Calculated properties

When Ti4Co7Si6 [#229] is calculated with anisotropic Eliashberg theory in r2SCAN, the anisotropic Eliashberg Tc (r2SCAN, with any spin-orbit correction) is 0.0 K.
When Zr2Ti2C3 [#12] is calculated with anisotropic Eliashberg theory in r2SCAN, the anisotropic Eliashberg Tc (r2SCAN, with any spin-orbit correction) is 0.0 K.
We ran anisotropic Eliashberg theory in r2SCAN on Ca3PdSi3 [C2/m] (spin-orbit: if heavy) and found that its anisotropic Eliashberg Tc (r2SCAN, with any spin-orbit correction) is 0.1 K.
When ZrNb3C4 [#166] is calculated with anisotropic Eliashberg theory in r2SCAN, the anisotropic Eliashberg Tc (r2SCAN, with any spin-orbit correction) is 14.4 K.